[r2SCAN with HSE06 band edges] Sc2Pt contact to ZnTe (001) (remark: this method failed its lab check): n-type SBH = 0.57 eV, p-type SBH = 1.39 eV
[r2SCAN with HSE06 band edges] TaPd3 contact to O-terminated diamond (001) (remark: this method failed its lab check): n-type SBH = 1.48 eV, p-type SBH = 3.81 eV
[r2SCAN with hybrid band edges] GaN/amorphous La0.9Ca0.1O1.45 interface (remark: a learned potential made the glass; this method failed a lab check: barrier for electrons): electron tunneling barrier = 1.456 eV
[r2SCAN with hybrid band edges] 4H-SiC/amorphous Al0.6Dy0.4O1.5 interface (remark: a learned potential made the glass; this method failed a lab check: barrier for electrons; 4f levels left out): electron tunneling barrier = 0.821 eV
[r2SCAN with HSE06 band edges] VPt contact to GaP (001) (remark: this method failed its lab check): n-type SBH = 1.09 eV, p-type SBH = 1.14 eV
[r2SCAN with HSE06 band edges] WN contact to diamond (001) (remark: this method failed its lab check): n-type SBH = 3.50 eV, p-type SBH = 1.80 eV
[r2SCAN with HSE06 band edges] ZrNi2Si2 contact to AlN (000-1) (remark: this method failed its lab check): n-type SBH = 2.26 eV, p-type SBH = 3.35 eV
[r2SCAN with HSE06 band edges] MoSi2 contact to Si (111), with Te segregation (remark: this method failed its lab check): n-type SBH = 0.49 eV, p-type SBH = 0.63 eV
[hybrid DFT (HSE06)] interface of NiSi2(111) on Si(111), type A (remark: an idealized interface; the same calculation in r2SCAN failed its lab check): Φ_Bn = 0.71 eV, valence-band Schottky barrier = 0.44 eV
[r2SCAN+rVV10 with HSE06 band edges] rutile-structured SiO2 (110) covered by Mo (110): n-type SBH = 4.03 eV; vs observed: Mo on SiO2 (amorphous): Schottky barrier for electrons 3.4 eV (film, 300 K, photoelectric threshold, metal into oxide, internal photoemission)
[r2SCAN+rVV10 with HSE06 band edges] Ta (110) (Im-3m)/HfSe2 (0001) (P-3m1) interface (remark: this method failed a lab check: a barrier's change between two metals on one substrate): n-type SBH = 0.14 eV, p-type SBH = 0.86 eV
[r2SCAN with HSE06 band edges] Pd2Si contact to 6H-SiC (000-1) (remark: this method failed its lab check): n-type SBH = 0.79 eV, p-type SBH = 2.12 eV